DFT results

With r2SCAN+rVV10, we obtain for the reaction SiH2Cl2(g) → SiHCl2* + H* (dissociative adsorption) at the two atoms of one dimer (bare Ge and bare Ge) on clean Si(001)-2×1 (2.36 nm² cell) a transition-state interatomic distance of the Si–Ge bond made in the reaction of 2.67 Å, a transition-state interatomic distance of the H–Ge bond made in the reaction of 1.71 Å, a transition-state interatomic distance of the Si–H bond broken in the reaction of 1.70 Å and a minimum possible magnitude of the imaginary frequency at the saddle point of 97 cm-1.